Calculated properties

| Compound | Symmetry | Theory | Hole deformation potential Ξh [eV] |
|---|---|---|---|
| AgMg2InS4 | Cm | strained cells' levels (r²SCAN, without spin-orbit coupling) | 0.8 |
| Mg3CdS4 | P-43m | strained cells' levels (r²SCAN, without spin-orbit coupling) | 1.5 |